r2SCAN+rVV10 gives the reaction W-O + H2S → W-SH + H-O of one molecule with one W-O bond in WO3 (amorphous) (prior to exposure to the molecule, single site chosen for low TS energy: bond length 1.94 Å, attacked W bound to 5 O, leaving O bound to 2 W at 105° to the bond) (remark: a learned potential made the glass; its cells are open ones, with large voids) a Bader atomic charge Q of the attacked tungsten centre of 3.02 e and a leaving O Bader charge of -1.04 e.